DFT results

Formula	Case	Theory	Remark	Result
hydroxylated hexagonal La2O3(0001) (10.0 OH/nm²)	HfCl4 adsorbed on a full inhibitor layer of butanethiol (bound by BuSH + OH* → C4H9S* + H2O; 5.8 per nm²), less one molecule per cell,, simulation cell cross-section 1.20 nm²	ωB97M-V//r2SCAN+rVV10	not checked against measurements; the slab has a lower form; the surface has many forms, and lower ones may exist	energy of molecular adsorption, with negative values meaning bound -0.65 eV
clean copper (110) surface	reaction Ru(EtCp)2 → C14H17Ru* + H* (by C-H scission; Ru(EtCp)2 = bis(ethylcyclopentadienyl)ruthenium), simulation cell cross-section 1.08 nm²	rev-vdW-DF2//r2SCAN+rVV10	not checked against measurements	E(adsorbed products) − E(separated reactants) -0.87 eV
amorphous Al2O3 bearing 7.2 fluorine atoms per square nanometer	reaction Hf(MeCp)2Me(OMe) → Hf(MeCp)2(OMe)* + Me* (Hf(MeCp)2Me(OMe) = methoxo(methyl)bis(methylcyclopentadienyl)hafnium), simulation cell cross-section 2.22 nm²	HSE06-D3(BJ)//r2SCAN+rVV10	r2SCAN+rVV10 missed its lab check on barriers; a lower path may exist; a structure isn't fully relaxed; one patch of a glass that a learned potential made; the slab has a lower form	reaction barrier from the adsorbed state 1.76 eV; transition-state energy referenced to the reactants at infinite separation -0.56 eV
clean tungsten (110) surface	reaction AlMe3 → AlMe2* + Me* (AlMe3 = trimethylaluminium) at a full inhibitor layer of aniline (bound by aniline → C6H6N* + ½ H2; 2.7 per nm²), less one molecule per cell,, 1.48 nm² surface unit cell, gas-phase pressure of 10 Pa	transition-state theory on r2SCAN+rVV10	not checked against measurements; with estimated vibrations	Arrhenius activation energy Ea with the adsorbed state as initial state, T = 250 °C 0.16 eV; log10 of the forward prefactor in s⁻¹ at 250 °C, with the adsorbed state as the initial state 13.1; log k (base 10, k in s⁻¹) for the surface reaction from the adsorbed state at 250 °C 11.6; log10 of the reverse rate constant in s⁻¹ at 250 °C 9.2; log10 of the one-way (forward) rate per site in s⁻¹ at 250 °C, with no reverse reaction 4.4
TiN(100) (clean surface)	bis(ethylcyclopentadienyl)ruthenium adsorbed on a full inhibitor layer of iodoethane (bound by EtI → C2H5* + I*; 1.7 per nm²), 1.78 nm² surface unit cell, gas-phase pressure of 10 Pa	transition-state theory on rev-vdW-DF2//r2SCAN+rVV10	not checked against measurements; with estimated vibrations	log10 of the equilibrium fractional coverage by the intact molecule at 250 °C, ignoring reactions -0.1
amorphous HfO2 bearing 6.7 fluorine atoms per square nanometer	reaction [C4H9S]* + MoCl5 → Cl* + [C4H9S]MoCl4 at a full inhibitor layer of butanethiol (bound by BuSH + F* → C4H9S* + HF; 4.2 per nm²), simulation cell cross-section 1.19 nm²	r2SCAN+rVV10	not checked against measurements; one patch of a glass that a learned potential made; the slab has a lower form	E(adsorbed products) − E(separated reactants) -1.26 eV; reaction energy to the fully separated products, referenced to the separated reactants -0.63 eV
bare Ru(0001)	reaction Hf(NMe2)4 → C8H23HfN4* + H* (by C-H scission; Hf(NMe2)4 = tetrakis(dimethylamido)hafnium) at a full inhibitor layer of 1-hexene (bound by BuCHCH2 → C6H11* + ½ H2; 4.4 per nm²), 1.57 nm² cell, gas at 10 Pa	transition-state theory on optB88-vdW//r2SCAN+rVV10	not checked against measurements; assumes that the H is carried off; the inhibitors move aside, over an unknown barrier; with estimated vibrations	log10 of the net rate per site in s⁻¹ at 150 °C, for this reaction in the absence of competing ones -26.9; log10 of the net rate per site in s⁻¹ at 250 °C, for this reaction in the absence of competing ones -23.0; log10 of the net rate per site in s⁻¹ at 350 °C, for this reaction in the absence of competing ones -20.4
bare Cu(111) vs. a-SiO2 (4.1 OH/nm²)	initial uptake of hydridodimethylaluminium with no inhibitor, partial pressure of the precursor: 10 Pa	transition-state theory on optB88-vdW//r2SCAN+rVV10 (no better than guessing on published processes)	r2SCAN+rVV10 missed its lab check on sticking probabilities; first steps on ideal surfaces, not a film's selectivity; one patch of a glass that a learned potential made; the slab has a lower form; this approach missed its lab check on selectivity; uptake on Cu(111) may be too high	log10 of the uptake rate ratio of Cu(111) to SiO2 at 150 °C 0.0; log10 of the uptake rate ratio of Cu(111) to SiO2 at 250 °C 0.0; log10 of the uptake rate ratio of Cu(111) to SiO2 at 350 °C 0.0
clean C54-TiSi2(001)	reaction C5H4N* + H2O → pyridine + OH* at a full inhibitor layer of pyridine (bound by pyridine → C5H4N* + H*; 3.8 per nm²), simulation cell cross-section 1.57 nm²	rev-vdW-DF2//r2SCAN+rVV10	r2SCAN+rVV10 missed its lab check on layers' densities and losses; other bonds change too; the slab has a lower form	E(adsorbed products) − E(separated reactants) -1.68 eV; reaction energy to the fully separated products, referenced to the separated reactants -0.25 eV; gaseous product desorption energy 1.43 eV
model SiOCH: methylated a-SiO2, 2.8 Si-CH3 nm⁻², 1.4 OH nm⁻²	reaction Ru(tmm)(CO)3 → Ru(tmm)(CO)2* + CO (Ru(tmm)(CO)3 = tricarbonyl(trimethylenemethane)ruthenium) at a full inhibitor layer of (tert-butyl)(dimethylamino)dimethylsilane (bound by SiMe2(tBu)(NMe2) + H* → SiC6H15* + C2H7N; 0.7 per nm²), 1.45 nm² surface unit cell, gas-phase pressure of 10 Pa	transition-state theory on rev-vdW-DF2//r2SCAN+rVV10	not checked against measurements; a spectator ligand has slipped on or left its metal; from a constrained structure, not a true saddle; one patch of a glass that a learned potential made; the constraint may raise the top; the slab may have a lower form; the true top may be higher; with estimated vibrations	Arrhenius activation energy Ea with the adsorbed state as initial state, T = 250 °C 2.47 eV; log k (base 10, k in s⁻¹) for the surface reaction from the adsorbed state at 250 °C -10.7; log10 of the probability of reaction per gas-surface collision at 250 °C -24.4
clean cobalt (0001) surface	reaction Hf(NEtMe)4 → C12H31HfN4* + H* (by C-H scission; Hf(NEtMe)4 = tetrakis(ethylmethylamido)hafnium), 1.47 nm² surface unit cell, gas-phase pressure of 10 Pa	transition-state theory on r2SCAN+rVV10	this method missed its lab check on sticking probabilities; with estimated vibrations	Arrhenius activation energy Ea with the adsorbed state as initial state, T = 250 °C 0.53 eV; log10 of the forward prefactor in s⁻¹ at 250 °C, with the adsorbed state as the initial state 14.9; log k (base 10, k in s⁻¹) for the surface reaction from the adsorbed state at 250 °C 9.8; log10 of the reverse rate constant in s⁻¹ at 250 °C 5.0; log10 of the probability of reaction per gas-surface collision at 250 °C 0.0
hydroxylated rutile SnO2(110), with 4.7 terminal OH and 4.7 bridging OH per nm²	HfCl4 adsorbed, 1.29 nm² cell	transition-state theory on rev-vdW-DF2//r2SCAN+rVV10	not checked against measurements; sensitive to the slab's thickness	Arrhenius activation energy of molecular desorption at 250 °C 1.33 eV; log10 of the molecular desorption rate constant in s⁻¹ at 150 °C 0.9; log10 of the molecular desorption rate constant in s⁻¹ at 250 °C 3.9; log10 of the molecular desorption rate constant in s⁻¹ at 350 °C 6.0; log10 of the molecular desorption rate constant in s⁻¹ at 450 °C 7.4
w-CoO(0001) with a bridging OH density of 5.7 × 10¹⁴ cm⁻² (Co native oxide model)	H2 adsorbed on a full inhibitor layer of ethanol (bound by EtOH + OH* → C2H5O* + H2O; 5.7 per nm²), 1.40 nm² surface unit cell, gas-phase pressure of 10 Pa	transition-state theory on r2SCAN+rVV10	this method missed its lab check on layers' densities and losses; includes a rearrangement of the surface; the reference surface relaxed to a lower form	log10 of the equilibrium fractional coverage by the intact molecule at 250 °C, ignoring reactions -8.9
amorphous WO3 with 4.1 OH per nm² (a model of tungsten's native oxide)	reaction O-H* + MoCl5 → O-MoCl4* + HCl at a full inhibitor layer of acetic acid (bound by AcOH + OH* → C2H3O2* + H2O; 3.4 per nm²), less one molecule per cell,, 1.46 nm² cell, gas at 10 Pa	transition-state theory on HSE06-D3(BJ)//r2SCAN+rVV10	not checked against measurements; a product has no bond to the surface, and might desorb; an unconfirmed saddle; its electronic state is in doubt; may be too low, as electrons probably enter the slab's coarsely sampled conduction band; one patch of a glass that a learned potential made; with estimated vibrations	log10 of the net rate per site in s⁻¹ at 250 °C, for this reaction in the absence of competing ones -4.9; log10 of the net rate per site in s⁻¹ at 400 °C, for this reaction in the absence of competing ones -3.9; log10 of the net rate per site in s⁻¹ at 550 °C, for this reaction in the absence of competing ones -3.3
clean molybdenum (110) surface	reaction MoCl5 → MoCl4* + Cl* at a full inhibitor layer of butyltrihydroxysilane (bound by Si(nBu)(OH)3 → SiC4H11O3* + ½ H2; 5.2 per nm²), less one molecule per cell,, 1.54 nm² surface unit cell, gas-phase pressure of 10 Pa	transition-state theory on rev-vdW-DF2//r2SCAN+rVV10	not checked against measurements; each molecule is taken to wait as the bound ion; from a constrained structure, not a true saddle; the reference layer relaxed to a lower form; the top is only an upper limit; the top may be a constrained point on the way into the layer; with estimated vibrations	log10 of the reverse rate constant in s⁻¹ at 400 °C 6.0
Cu2O(100) with 5.6 bridging OH per nm² (a model of copper's native oxide), carrying the product of Ru(chd)(CO)3 → Ru(chd)(CO)2* + CO	H2 adsorbed, simulation cell cross-section 1.43 nm²	r2SCAN+rVV10	-	closest approach of the molecule's H to any surface Cu atom 3.01 Å; sum of the Bader net atomic charges over the adsorbed molecule -0.01 e
amorphous MoO3, OH coverage 4.1 nm⁻² (native MoOx model)	tetrakis(dimethylamido)hafnium adsorbed on a full inhibitor layer of pyridine (bound by pyridine → C5H4N* + H*; 2.0 per nm²), 1.46 nm² surface unit cell, gas-phase pressure of 10 Pa	transition-state theory on HSE06-D3(BJ)//r2SCAN+rVV10	not checked against measurements; its electronic state is in doubt; one patch of a glass that a learned potential made; with estimated vibrations	log10 of the equilibrium fractional coverage by the intact molecule at 250 °C, ignoring reactions -6.1
H-terminated Si(110) (one H per top-layer Si atom)	reaction Si-H* + HfCl4 → Si-HfCl3* + HCl, simulation cell cross-section 1.25 nm²	optB88-vdW//r2SCAN+rVV10	not checked against measurements	E(adsorbed products) − E(separated reactants) 1.26 eV; reaction energy to the fully separated products, referenced to the separated reactants 1.50 eV; gaseous product desorption energy 0.24 eV
amorphous Si3N4 with 4.3×10¹⁴ cm⁻² NH2 and 4.3×10¹⁴ cm⁻² NH	reaction [C2H5S2]* + Ru(tmm)(CO)3 → [C2H5S2]Ru(tmm)(CO)2* + CO (Ru(tmm)(CO)3 = tricarbonyl(trimethylenemethane)ruthenium) at a full inhibitor layer of 1,2-ethanedithiol (bound by ethanedithiol + NH2* → C2H5S2* + NH3; 3.4 per nm²), less one molecule per cell,, simulation cell cross-section 1.16 nm²	HSE06-D3(BJ)//r2SCAN+rVV10	not checked against measurements; an unconfirmed saddle; its edge-sharing tetrahedra may be unusually reactive; one patch of a glass that a learned potential made; the reference layer relaxed to a lower form; the slab has a lower form	transition-state energy referenced to the reactants at infinite separation 1.14 eV
clean Cu(111) against amorphous Al2O3 bearing 7.2 F/nm²	initial uptake of methoxo(methyl)bis(methylcyclopentadienyl)hafnium with no inhibitor, partial pressure of the precursor: 10 Pa	transition-state theory on r2SCAN+rVV10 (no better than guessing on published processes)	this method missed its lab check on sticking probabilities; first steps on ideal surfaces, not a film's selectivity; one patch of a glass that a learned potential made; the limits are for a further step that takes 1 s or no time; the slab has a lower form; this approach missed its lab check on selectivity; uptake on Cu(111) may be too high; uptake on fluorinated Al2O3 is rough	lower limit of log10 of the uptake rate on Cu(111) over that on fluorinated Al2O3 at 150 °C -5.3; lower limit of log10 of the uptake rate on Cu(111) over that on fluorinated Al2O3 at 250 °C -5.9; lower limit of log10 of the uptake rate on Cu(111) over that on fluorinated Al2O3 at 350 °C -6.1; upper limit of log10[r(Cu(111))/r(F-terminated Al2O3)] at 150 °C -0.1; upper limit of log10[r(Cu(111))/r(F-terminated Al2O3)] at 250 °C 7.7; upper limit of log10[r(Cu(111))/r(F-terminated Al2O3)] at 350 °C 8.7
NiSi(010) (bare, space group Pnma, shortest axis b)	MoO2Cl2 adsorbed, simulation cell cross-section 1.13 nm²	r2SCAN+rVV10	a structure isn't fully relaxed; includes a rearrangement of the surface; the adsorbed molecule has a nearly broken bond; the slab has a lower form	closest approach of the molecule's O to any surface Si atom 1.67 Å; closest approach of the molecule's Cl to any surface Si atom 2.13 Å; closest approach of the molecule's Mo to any surface Si atom 2.59 Å; relative lengthening of the molecule's most elongated Mo-Cl bond upon adsorption 26 %; sum of the Bader net atomic charges over the adsorbed molecule -2.29 e
clean platinum (111) surface	tetrakis(dimethylamido)hafnium adsorbed on a full inhibitor layer of pyridine (bound by pyridine → C5H4N* + ½ H2; 4.2 per nm²), 1.67 nm² surface unit cell, gas-phase pressure of 10 Pa	transition-state theory on r2SCAN+rVV10	not checked against measurements; with estimated vibrations	log10 of the equilibrium fractional coverage by the intact molecule at 250 °C, ignoring reactions -9.3